Compound, Symmetry, Case, Theory, Remark, Result
InCuPdTi(110), F-43m, film 4.4 angstroms in thickness, r2SCAN, -, mean NN distance 2.614 Å; separation of the film's two opposite outermost atomic planes 2.633 Å; smallest interatomic separation 2.537 Å
ordered Mg₀.₄Cd₀.₆S(11-20), R-3m, film 5.6 angstroms in thickness, HISS, -, ionization potential 5.36 eV
Al₂Ga₃Y, P-3m1, -, PBEsol, -, theoretical bandgap energy 0.00 eV
ordered Si₀.₅Ge₀.₅, P-6m2, "As substituting for Ge (site 1 of 3), 1 in every 24 substituted", HSE06, doubtful, total magnetization of the cell 0.500 μB; largest local magnetic moment (spin contribution) 0.009 μB
PdTa(110), P4/nmm, film 11.6 angstroms in thickness, LDA, doubtful: it includes the strain energy of another functional's geometry, surface formation energy 2.43 J/m^2
InPdPtLa, P-6m2, "Ag substituting for Pt, 1 in every 8 substituted", PBEsol, -, electronic DOS in a window of about ±0.4 eV centered on the Fermi energy 0.505 states/eV per atom
CrTiC, P-62m, -, PBEsol, "doubtful: the average over energy may be far from the value at the Fermi level itself, and can even change the other way", electronic DOS in a window of about ±0.4 eV centered on the Fermi energy 0.666 states/eV per atom
RuWNiCuAl4, Fmm2, -, PBEsol, -, formation enthalpy -0.36 eV atom⁻¹
BiPd₃Ca₂, R-3m, -, PET-OMat-S (machine-learned potential), -, formation enthalpy -0.65 eV atom⁻¹
ordered Ga₀.₅Al₀.₅N(010), Pna2₁, film 9.4 angstroms in thickness, r2SCAN, -, EA 3.16 eV
Sn3S4Se2, C2/m, "sheet, 1 layer", SevenNet-l3i5+D3(BJ) (machine-learned potential), -, energy of cleavage 0.33 J/m^2
yttrium(III) selenide, C2/c, -, r2SCAN, -, formation enthalpy -2.19 eV atom⁻¹
ordered YbNi₂As₁.₅P₀.₅, Amm2, -, r2SCAN, "doubtful: the average over energy may be far from the value at the Fermi level itself, and can even change the other way", electronic DOS in a window of about ±0.4 eV centered on the Fermi energy 2.024 states/eV per atom
Ag₁₅Pd, P-6m2, "neutral native Pd interstitial, 32-atom supercell", LDA, -, electronic DOS in a window of about ±0.4 eV centered on the Fermi energy 0.294 states/eV per atom
SnTa₂O₆(010), C2/m, film 7.7 angstroms in thickness, r2SCAN, -, EA 2.87 eV
RhFeNi2O6, R3, "neutral Ni vacancy (site 1 of 2), 40-atom cell", r2SCAN, -, theoretical energy gap between occupied and unoccupied states 0.000 eV
Sn₂RhLa(001), Cmcm, film 6.9 angstroms in thickness, PBEsol, -, electronic DOS in a window of about ±0.2 eV centered on the Fermi energy 0.751 states/eV per atom
CrSnInF₆, P3, "two-dimensional crystal, 1-layer slab", rev-vdW-DF2, -, largest local magnetic moment (spin contribution) 2.804 μB
MgBaAsH, P4/nmm, "neutral native H interstitial, pure-element reservoirs, 32-atom supercell", MACE-MPA-0 (machine-learned potential), -, defect formation energy 0.56 eV
GaFe₁₄Ge, Cmmm, "neutral Fe vacancy (site 2 of 6), 32-atom supercell", PBEsol, -, electronic DOS in a window of about ±0.4 eV centered on the Fermi energy 0.979 states/eV per atom; degree of spin polarisation around EF -4.60 %; total magnetization of the cell 57.49 μB; largest local magnetic moment (spin contribution) 2.458 μB
SnAg₅(010), Cmmm, film 6.0 angstroms in thickness, PBEsol, -, surface formation energy 1.18 J/m^2
RuRhAl12, Amm2, "neutral B interstitial, 28-atom cell", mBEEF, -, electronic DOS in a window of about ±0.4 eV centered on the Fermi energy 0.301 states/eV per atom
BiSn₂SbSe₅(010), Cm, film 8.8 angstroms in thickness, r2SCAN, -, mean NN distance 2.724 Å; separation of the film's two opposite outermost atomic planes 5.823 Å; smallest interatomic separation 2.528 Å
Cu₂MoTi₅, I4/mmm, "neutral Ti-on-Mo antisite, 32-atom supercell", r2SCAN, -, maximum host-atom displacement Δr_max 0.197 Å